compound; space group; system; functional; result
FeSnAs; Pmn21, orthorhombic; -; r2SCAN+rVV10; "largest atomic moment 2.07 μB; magnetisation 0.00 T; size of the spin polarisation at Fermi level 0.00 %; lead of parallel spins over the best other order -94 meV per magnetic atom"
Sc2SbTe5; Pm, monoclinic; -; PET-MAD, harmonic, on a structure that the potential relaxed and DFT didn't; "lowest optical phonon at Γ (negative if imaginary) by a learned potential 15 cm⁻¹; highest phonon at Γ without the LO shift by a learned potential 259 cm⁻¹; lowest phonon among the waves that double the cell (negative if imaginary) by a learned potential 6 cm⁻¹; most imaginary phonon (negative, or 0 if there is none) by a learned potential 0 cm⁻¹; top of the phonon spectrum by a learned potential 265 cm⁻¹; mean phonon frequency by a learned potential 112 cm⁻¹"
Cu3MnGa2Se6; Fdd2, orthorhombic; -; r2SCAN meta-GGA; magnetic moment 0.33 μB/atom
Mn3Pd4In; Pmma, orthorhombic; -; r2SCAN meta-GGA; "shear modulus 55 GPa; Young's modulus 146 GPa"
Li27Cr4N16; I-43m, cubic; double counting: fixed, bands: r2scan, kelvin: 600; r2SCAN+DMFT at 600 K with a fixed double counting; magnetic ions' share of the states at the poorer edge of the gap by DMFT, taken as 0 if there is no gap or a wide band sets it 0.00 %
Zr3O; C2/m, monoclinic; -; r2SCAN meta-GGA; magnetic moment 0.00 μB/atom
TcCCl7; P-1, triclinic; -; r2SCAN+rVV10; "largest atomic moment 1.84 μB; magnetisation 0.00 T; lead of parallel spins over the best other order -5 meV per magnetic atom"
Mn5FeGe2; P-4m2, tetragonal; -; r2SCAN meta-GGA; bulk modulus 87 GPa
Ba2GeO3; R-3m, rhombohedral; -; r2SCAN meta-GGA; formation energy -2.28 eV/atom
GeTeS4; P1; -; r2SCAN+rVV10; formation energy -0.16 eV/atom
Co3ZnGa3; Pmmm, orthorhombic; -; r2SCAN meta-GGA; formation energy -0.15 eV/atom
La2MnGa10; I4/mmm, tetragonal; double counting: fixed, bands: pbesol, kelvin: 600; PBEsol+DMFT at 600 K with a fixed double counting; magnetic ions' share of the states at the poorer edge of the gap by DMFT, taken as 0 if there is no gap or a wide band sets it 0.00 %